{"formula": "amorphous ternary oxide containing indium and gallium in a mole ratio of 2 to 1", "case": "Ga atom (bonded to 5 O at 1.85 to 2.12 Å), quenched structure 8, no defects", "xc": "DFT-r2SCAN", "remark": "such values missed their lab check; a learned potential made the glass", "nuclear quadrupole coupling constant C_Q of ⁷¹Ga [MHz]": -6.7, "asymmetry η_Q of the quadrupole coupling tensor": 0.54}
{"formula": "amorphous ternary oxide containing gallium and zinc in a mole ratio of 1 to 2", "case": "Zn atom (bonded to 4 O; 2.34 Å from the defect) at interstitial H (charge +1; as a hydroxyl; nearest metals Zn at 2.3 Å, Zn at 2.4 Å, Ga at 2.6 Å, Zn at 2.7 Å and Zn at 3.1 Å)", "xc": "HSE06 on r2SCAN geometries", "remark": "such values missed their lab check; a learned potential made the glass; includes a lasting rearrangement of the glass", "⁶⁷Zn C_Q [MHz]": 21.6}
{"formula": "gaseous RhOI", "case": "name: iodooxorhodium", "xc": "G0W0@ωB97X-D3(BJ)//ωB97X-D3(BJ)", "remark": "not checked against measurements", "electron binding energy of occupied level 13, numbered downward from the highest with degenerate levels taken together [eV]": 15.2, "electron binding energy of occupied level 14, numbered downward from the highest with degenerate levels taken together [eV]": 15.6, "electron binding energy of occupied level 15, numbered downward from the highest with degenerate levels taken together [eV]": 20.9, "electron binding energy of occupied level 16, numbered downward from the highest with degenerate levels taken together [eV]": 28.4, "electron binding energy of occupied level 17, numbered downward from the highest with degenerate levels taken together [eV]": 30.1}
{"formula": "reaction Ru(C6H6)(tmm)* → Ru(cyclo[CCHCHCHCHCH])(tmm)* + H* on Ru(0001) precovered with 7.5 CO per nm²", "case": "1.59 nm² cell, tmm: trimethylenemethane", "xc": "harmonic transition-state theory on optB88-vdW//rev-vdW-DF2", "remark": "the same calculation in rev-vdW-DF2 missed its lab check on clean surfaces' barriers; any barrier to entering the layer is left out; may be too fast, as any rise to the separated fragments isn't counted", "base-10 logarithm of the reaction probability per incident gas molecule at 300 °C, if not blocked by the layer": 0.0}
{"formula": "Nb/W(110) (single adatom)", "xc": "RPBE", "remark": "the same calculation in r2SCAN+rVV10 missed its lab check on barriers", "hopping barrier along the easiest diffusion direction [eV]": 0.617}
{"formula": "monolayer AgBiP2Se6 in the CuInP2S6 structure", "case": "uniform polarization reversal at fixed lattice, starting with the dipole pointing up, s is the path length over all atoms", "xc": "r2SCAN+rVV10", "remark": "not checked against measurements", "vertical position of the mobile cation relative to the layer centre (positive up) at s = 0.06 Å [Å]": 0.20, "vertical position of the mobile cation relative to the layer centre (positive up) at s = 0.16 Å [Å]": 0.14, "vertical position of the mobile cation relative to the layer centre (positive up) at s = 0.25 Å [Å]": 0.09, "vertical position of the mobile cation relative to the layer centre (positive up) at s = 0.33 Å [Å]": 0.04, "vertical position of the mobile cation relative to the layer centre (positive up) at s = 0.41 Å [Å]": 0.00}
{"formula": "tetragonal SrTiO3", "case": "Ir_Ti defect, charge +2, spin 3/2, about C1 symmetry, nucleus: O with 1 Ir at 1.89 Å, 1 Ti at 2.13 Å and 2 Sr at 2.72 to 2.76 Å, 1.89 Å from the atom with the most spin", "xc": "PBEsol on HSE06 geometries", "remark": "some of the distortion may be the host's own", "isotropic ¹⁷O hyperfine constant A_iso [MHz]": -2.22, "A_dip(¹⁷O) (A∥ = A_iso + 2A_dip) [MHz]": 6.06, "¹⁷O NQCC [MHz]": -4.50, "∫(ρ↑ − ρ↓) dV over the atom's Voronoi cell [electrons]": 0.241}
{"formula": "α-Al2O3", "case": "Hg_Al defect, charge +2, spin 1/2, about C1 symmetry, nucleus: Hg with 6 O at 2.00 to 2.18 Å, part of the defect, 2.18 Å from the atom with the most spin", "xc": "DFT-HSE06", "remark": "the isotropic part lacks core polarization", "¹⁹⁹Hg isotropic hyperfine parameter a [MHz]": -1263, "anisotropic ¹⁹⁹Hg hyperfine constant b (A∥ = a + 2b) [MHz]": 98.7}
{"formula": "regular Si–O bond near the interface of orthorhombic-phase HfO2(100) on amorphous SiO2", "case": "0.6 Å into the amorphous SiO2 from interface 1, total charge 0, reaction: Si-O + H2 → Si-H + H-O", "xc": "HSE06 + transition-state theory with a kT/h prefactor", "remark": "one path at one site in one model; may include a change elsewhere in the stack; not checked against measurements", "log10 of the ZPE-corrected forward rate constant in s⁻¹ at 125 °C": -24.2, "log10 of the ZPE-corrected forward rate constant in s⁻¹ at 400 °C": -8.8, "zero-point-corrected log10 of the reverse reaction rate in s⁻¹ at 125 °C": 6.2, "zero-point-corrected log10 of the reverse reaction rate in s⁻¹ at 400 °C": 9.2}
{"formula": "a shorted capacitor of polar (Pca21) Hf0.5Zr0.5O2 (001) between O-ended RuO2(100) electrodes", "case": "8 cation planes thick, ordered alloy, rutile RuO2 strained to fit the film, abrupt single-domain model, polarization counted from cubic fluorite, with 1/2 O added for each outermost cation at its top interface, polarized toward the top interface", "xc": "LDA on r2SCAN+rVV10 geometries", "remark": "not checked against measurements", "out-of-plane electric field in the film (negative when opposite to the polarization) [MV/cm]": 2.5}
{"formula": "MFM capacitor at V = 0 (film: Pca21 Hf0.5Zr0.5O2 (001), both electrodes: TiN (111) with Ti termination)", "case": "8 cation planes thick, ordered alloy, rock-salt TiN strained to fit the film, abrupt single-domain model, polarization counted from cubic fluorite, with 1/2 O removed and 1/2 F added for each outermost cation at its top interface, polarized toward the top interface", "xc": "LDA on r2SCAN+rVV10 geometries", "remark": "not checked against measurements; the reference film became distorted at an interface; includes any change in the interface's reconstruction", "energy change from the stoichiometric interface (relative to O2 and F2 at 0 K, uncorrected) [eV per O replaced]": 0.90}
{"formula": "polar Pca2₁ phase of ZrO2 with 12.5 cat.% Sc and 6.25 cat.% W", "case": "at zero stress, one Zr26Sc4W2O64 SQS realization, spatially uniform switching, roles of polar and spacer layers exchanged", "xc": "r2SCAN+rVV10", "remark": "this method missed its lab check; another path to the same state is lower; real films switch at far lower fields", "forward intrinsic coercive field (maximum-slope estimate from the switching path) [MV/cm]": 9.3, "homogeneous-switching coercive field from the path's steepest slope, backward [MV/cm]": 12.0}
{"formula": "W at the Σ7 symmetric tilt GB with (321) boundary plane and [-111] rotation axis in fcc Ir", "case": "solute on the Ir site 2.5 Å away from the interface plane, boundary area of 0.83 nm² per solute atom", "xc": "DFT-r2SCAN", "remark": "this method missed its lab check", "energy of the segregated solute minus that of the solute on a substitutional site in bulk Ir [eV]": 0.32}
{"formula": "amorphous In-Ga-Zn oxide (In:Ga:Zn = 1:1:2)", "case": "Zn atom (bonded to 4 O; 3.31 Å from the defect) at an O vacancy with one H 4.8 Å away (charge -1; as H on metal; the missing O was bonded to 1 In and 2 Zn; the metals nearest to the vacant site are In at 1.4 Å, Zn at 2.0 Å, Zn at 2.5 Å, Zn at 3.1 Å and Zn at 3.3 Å)", "xc": "DFT-r2SCAN", "remark": "such values missed their lab check; a learned potential made the glass; metals trap two of the electrons, and in HSE06 such forms are almost never as stable as charge +1", "⁶⁷Zn C_Q [MHz]": 32.5, "asymmetry η_Q of the quadrupole coupling tensor": 0.78}
{"formula": "c-BN", "case": "Zr_B defect, neutral charge state, 1 unpaired electron, defect concentration 1 × 10²⁰ cm⁻³", "xc": "HSE06 (partly with r2SCAN force constants) + T-matrix and Boltzmann transport", "remark": "the same calculation in r2SCAN missed its lab check; leaves out scattering by the defect's spin or reorientation; from a small supercell, whose images affect the defect strongly; the force constants are rough", "phonon thermal conductivity at 200 K [W/(m K)]": 313, "phonon thermal conductivity at 400 K [W/(m K)]": 258, "phonon thermal conductivity at 600 K [W/(m K)]": 234}
{"formula": "vitreous Si4O5N2", "case": "reaction Si-O + HBr → Si-Br + H-O of one molecule with one Si-O bond, one 1.62 Å bond screened for a low transition-state energy, first shell of attacked Si: 2 O and 2 N, of leaving O: 2 Si at 132° from the bond, molecule at the site but not yet reacted", "xc": "r2SCAN+rVV10", "remark": "a learned potential made the glass", "leaving-group distance d(Si–O_lg) at the attacked Si [Å]": 1.63, "r(Si_attacked–Br_molecule) [Å]": 3.54, "Br–H distance (Br from the molecule, H the transferred atom) [Å]": 1.44, "separation between the departing oxygen and the hydrogen being transferred [Å]": 3.05}
{"formula": "amorphous In-Ga-Zn-O (In:Ga:Zn = 1:1:4)", "case": "O atom (neighbours Zn at 1.92 Å (which has 4 O), Zn at 2.04 Å (4 O), Ga at 2.08 Å (4 O), In at 2.12 Å (5 O); 2.49 Å from the defect) at an O vacancy (charge 0; the missing O was bonded to 2 Ga and 2 Zn; nearest metals Ga at 1.5 Å, Ga at 1.6 Å, Zn at 2.5 Å, Zn at 2.8 Å and Zn at 3.3 Å)", "xc": "DFT-r2SCAN", "remark": "not checked against measurements; a learned potential made the glass; includes a lasting rearrangement of the glass; with the core hole its sign may differ", "O 1s XPS binding energy shift (initial-state approximation) referenced to the mean of all O sites in the defect-free film [eV]": 0.28, "O 1s BE shift (initial state only, same atom, defective minus pristine) [eV]": 0.35}
{"formula": "fourth transition state in the aqueous cleavage of the Si-Si bond of SiF3-Si(OH)3 (a cluster model of silicon) by HF2⁻", "case": "3 further explicit waters, etchant at 1 mol/L, associative path; at this point: 2 H transfers", "xc": "ωB97M-V/SMD//B3LYP-D4", "intrinsic atomic orbital (IAO) charge on the Si center [e]": 2.10, "leaving-silicon IAO charge [e]": 1.00}
{"formula": "Be-substituted wurtzite Zn0.67Mg0.33O (4.17% cation-site substitution)", "case": "zero stress, one Zn30Mg16Be2O48 SQS supercell, best unconstrained minimum-energy path found for switching 48 f.u.", "xc": "r2SCAN+rVV10", "volume per cation at the transition state [Å³]": 23.34, "ratio of lattice constants c/a at the transition state": 1.587, "calculated electronic band gap (at the transition state) [eV]": 2.11}
{"formula": "amorphous In-Ga-Zn oxide (In:Ga:Zn = 3:1:1)", "case": "In atom (with a share of the trapped electrons; neighbours O at 2.11, 2.16, 2.20 and 2.21 Å; nearest metal In at 2.71 Å; 2.74 Å from the defect) at interstitial H (charge -1; as a hydroxyl; nearest metals Zn at 2.4 Å, Zn at 2.7 Å, In at 2.7 Å, In at 2.9 Å and In at 2.9 Å)", "xc": "DFT-r2SCAN", "remark": "a learned potential made the glass; metals trap two of the electrons, and in HSE06 such forms are almost never as stable as charge +1; includes a lasting rearrangement of the glass", "number of s electrons gained within the atom's sphere on introducing the defect": 0.09}
{"formula": "ZB GaAs", "case": "W_Ga defect, charge 0, spin 1/2, about D2d symmetry, nucleus: W with 4 As at 2.45 Å, part of the defect and with the most spin", "xc": "r2SCAN on HSE06 geometries", "remark": "the ground state is unsure", "∫(ρ↑ − ρ↓) dV over the atom's Voronoi cell [electrons]": 0.790}
{"formula": "H-covered Ge(110) with one adatom bound to each topmost Ge", "case": "etch step (*Ge)(*GeH)2Ge• + NF3(g) → (*Ge)(*GeH)2GeF + NF2(g) (the dangling bond taking F from NF3), cell area 1.36 nm²", "xc": "RPBE//r2SCAN+rVV10", "remark": "r2SCAN+rVV10 missed its lab check on barriers; semilocal DFT tends to lower or remove radicals' barriers", "barrier height ΔE‡ above the adsorbed pre-reaction complex [eV]": 0.14, "ΔE_TS vs. isolated reactants [eV]": 0.22, "reverse activation energy relative to the adsorbed products [eV]": 2.23, "largest forward energy span between any two states of the reaction profile, including desorption [eV]": 0.22}
{"formula": "amorphous ternary oxide containing gallium and zinc in a mole ratio of 1 to 5", "case": "defects: none", "xc": "r2SCAN ΔSCF", "remark": "such values missed their lab check; a learned potential made the glass", "shift in mean E_B(O 1s) − E_B(Zn 2p) with respect to crystalline ZnO, largest of 7 quenched samples [eV]": -0.13, "sample-to-sample variation (1σ) of the shift in the average O 1s minus Zn 2p binding-energy separation for 7 quenched samples [eV]": 0.09}
{"formula": "a Si vacancy near the interface of SiO2 on 4H-SiC(1-100)", "case": "0.2 Å into the 4H-SiC from interface 2, at a site bonded to 3 C + 1 O", "xc": "DFT-HSE06", "remark": "one site in one model; the defect moves or rebonds away from this site", "total spin magnetic moment (q = 0) [μB]": 0.00, "shortest interatomic distance across the vacant site, O-C, for charge state q = 0 [Å]": 1.34}